- LuMgNiIn$_4$ [P4/mmm]: GGA-PBEsol electrical resistivity due to phonon scattering at 300 K along the least resistive direction 9.06 uOhm cm, resistivity anisotropy ρ$_{max}$/ρ$_{min}$ 2.12, phonon-limited electrical resistivity at 77 K from the Ziman formula 2.07 uOhm cm, phonon-limited temperature coefficient of resistivity α (300 K) 0.35 % per K, τ$_{Drude}$(300 K) 16.5 fs, unscreened plasma energy ħω_p calculated with the PBEsol functional 5.19 eV
- Ca$_3$MgN [P6$_3$/mmc]: GGA-PBEsol electrical resistivity due to phonon scattering at 300 K along the least resistive direction 23.82 uOhm cm, resistivity anisotropy ρ$_{max}$/ρ$_{min}$ 2.10, phonon-limited electrical resistivity at 77 K from the Ziman formula 6.47 uOhm cm, phonon-limited temperature coefficient of resistivity α (300 K) 0.36 % per K, τ$_{Drude}$(300 K) 15.6 fs, unscreened plasma energy ħω_p calculated with the PBEsol functional 2.93 eV
- Th2Al [I4/mcm]: GGA-PBEsol electrical resistivity due to phonon scattering at 300 K along the least resistive direction 25.44 uOhm cm, resistivity anisotropy ρ$_{max}$/ρ$_{min}$ 1.78, phonon-limited electrical resistivity at 77 K from the Ziman formula 7.52 uOhm cm, phonon-limited temperature coefficient of resistivity α (300 K) 0.35 % per K, τ$_{Drude}$(300 K) 7.9 fs, unscreened plasma energy ħω_p calculated with the PBEsol functional 4.16 eV
- ThSbTe [I4/mmm]: r²SCAN electrical resistivity due to phonon scattering at 300 K along the least resistive direction 30.00 uOhm cm, resistivity anisotropy ρ$_{max}$/ρ$_{min}$ 6.36, electrical resistivity due to phonon scattering at 77 K, calculated with Ziman's formula and the r2SCAN functional 8.61 uOhm cm, temperature coefficient of resistivity (TCR) due to electron-phonon scattering at 300 K, calculated with r2SCAN 0.34 % per K, Drude relaxation time at 300 K (r2SCAN) 10.0 fs, ħω_p (r²SCAN) 3.43 eV
- YNi [Cmcm]: GGA-PBEsol electrical resistivity due to phonon scattering at 300 K along the least resistive direction 14.50 uOhm cm, resistivity anisotropy ρ$_{max}$/ρ$_{min}$ 2.42, phonon-limited electrical resistivity at 77 K from the Ziman formula 3.62 uOhm cm, phonon-limited temperature coefficient of resistivity α (300 K) 0.35 % per K, τ$_{Drude}$(300 K) 12.8 fs, unscreened plasma energy ħω_p calculated with the PBEsol functional 4.39 eV
- Th2Bi2AsSe [P4mm]: GGA-PBEsol electrical resistivity due to phonon scattering at 300 K along the least resistive direction 7.26 uOhm cm, resistivity anisotropy ρ$_{max}$/ρ$_{min}$ 108.32, phonon-limited electrical resistivity at 77 K from the Ziman formula 2.16 uOhm cm, phonon-limited temperature coefficient of resistivity α (300 K) 0.346 % per K, τ$_{Drude}$(300 K) 19.3 fs, unscreened plasma energy ħω_p calculated with the PBEsol functional 4.84 eV
- LiAl5 [Cmmm]: r²SCAN electrical resistivity due to phonon scattering at 300 K along the least resistive direction 5.12 uOhm cm
- LaAl$_2$Si$_2$ [P$\bar{3}$m1]: r²SCAN electrical resistivity due to phonon scattering at 300 K along the least resistive direction 14.79 uOhm cm